First-principles data

Calculations on hcp-Ti symmetric tilt GB, GB plane (11-26), tilt axis [1-100] with GGA-PBEsol (remark: the same calculation in r2SCAN missed its lab check; a lower structure may exist; may depend on the cell's size) yield a GB energy of 0.700 J m-2.
With RPBE, we obtain for the Σ3 (112)[1-10] symmetric tilt grain boundary in bcc Mo (remark: the same calculation in r2SCAN missed its lab check) a GB energy of 0.539 J m-2.